Computed values

According to r2SCAN+rVV10 on rescaled rev-vdW-DF2 geometries, As in place of one Si atom 3.0 Å below the Co/Si-terminated CoSi(100) surface (remark: the same calculation in rev-vdW-DF2 missed its lab check on pure metals; the slab may have a lower magnetic state; the clean slab may be magnetic) has a formation energy of substitutional As at the Si site relative to AsH$_3$(g) − 3/2 H$_2$(g) and Si(s) of 0.81 eV.